DFT results

Within DFT-PBEsol, Sn at the Cd position (site 4 of 4) in ordered Cd0.5Zn0.5O (Cm) (1/8 substitution) is found to have a unit-cell parameter a of 22.81 Å, a lattice constant b of 3.375 Å, a cell parameter along the c axis of 5.963 Å, an average nearest-neighbor distance at the 4-coordinate dopant site of 2.119 Å and a lattice volume change on a per-atom basis of 0.709 %. Within DFT-r2SCAN, Pb at the In position (site 1 of 2) in In2Al5As7 (R3m) (1/6 substitution) (remark: doubtful) is found to have a total spin magnetic moment of the cell of 0.250 μB and a maximum atom-resolved spin moment of 0.043 μB. The neutral Y self-interstitial in YCuIn5 (P4/mmm) (28-atom simulation cell) was studied in r2SCAN+D3(BJ)-ATM, where its average DOS within approximately ±0.4 eV of the Fermi level equals 0.357 states/eV per atom. Within PBEsol+DMFT, a neutral vacant O site (site 2 of 2) in double perovskite Pb2CoTeO6 (C2/m) (30-atom simulation cell) is found to have a largest long-lived d-shell local moment in the paramagnetic state of 2.881 μB and a maximum instantaneous local moment of a d shell of 2.908 μB. The (0001) surface of lanthanum(III) selenide (R-3c) (d_slab = 13.0 Å) was studied in DFT-HSE06, where its electron affinity (EA) equals 4.3 eV. Ti6CuTe2 (P-62m) was studied in PET-MAD-S 1.6 (machine-learned potential), where its formation enthalpy equals -0.4 eV atom⁻¹. Within DFT-PBEsol, Cd at the Ga position (8-fold site) in Sr2Pt4PdGa3 (P-4m2) (1/12 substitution) is found to have an average DOS within approximately ±0.4 eV of the Fermi level of 0.403 states/eV per atom. Within DFT-r2SCAN, a neutral vacant O site (site 4 of 6) in SnTaNbO6 (Cm) (27-atom simulation cell, with respect to the elemental phases) is found to have a defect formation enthalpy ΔHf of 5.1 eV. Within DFT-HSE06, a film with its surfaces parallel to the (110) planes of NiAu2Zn (thickness ~8 Å, Pd replacing the outermost Au atoms) is found to have a calculated energy band gap of 0.0 eV. Within DFT-r2SCAN, Zn at the Al position (site 1 of 4) in NiCu3Al2 (P3m1) (25% Zn doping) (remark: doubtful: the cells may be in different spin or electronic states, so their differences needn't come from the stated change) is found to have an average DOS within approximately ±0.4 eV of the Fermi level of 0.466 states/eV per atom and a total spin magnetic moment of the cell of 0.358 μB. Within DFT (LDA), Cl substituting for Se (site 1 of 4) in TaWS2Se2 (Pm) (1 in 8) is found to have an average DOS within approximately ±0.4 eV of the Fermi level of 0.382 states/eV per atom. Within DFT-PBEsol, the (110) surface of TiMoAl4 (Imma) (8.2 Å film) is found to have a workfunction of 4.3 eV.